formula; symmetry; system; theory; remark; total energy minus that of the Pm configuration in which 62% of pairs are unlike [meV per atom]
ordered In0.25Ga0.25Al0.5P; Pm, monoclinic; ordered, space group Pm, 46% unlike pairs; DFT (PBEsol); -; -0.628
ordered In0.5Ga0.5P0.5Sb0.25As0.25; Pm, monoclinic; ordered, space group Pm, 46% unlike pairs; DFT (r2SCAN); -; 21.52
In4NPAs2; P1, triclinic; -; hybrid DFT (HSE06); doubtful: it includes the strain energy of another functional's geometry; 4.801